When LuRb₂CsI₆ (R3) is calculated with r2SCAN meta-GGA (remark: doubtful), the electron effective mass is 2.13 electron masses.
When VAg₃S₂Te₂ (Cmm2) is calculated with LDA+U, the electron effective mass is 1.63 electron masses.
We ran GGA-PBEsol on Al₃InP₃Sb (P3m1) (remark: doubtful) and found that its electron effective mass is 0.20 electron masses.
When LuFClI (R3m) is calculated with rVV10, the electron effective mass is 0.71 electron masses.